* Nb2CoSi2 (C2/m), Pt substituting for Co, 1 in 6: r²SCAN DOS within ~0.4 eV of E$_{F}$ 0.496 states/eV per atom
* IrNb (P4/mmm): HSEsol DOS within ~0.4 eV of E$_{F}$ 0.667 states/eV per atom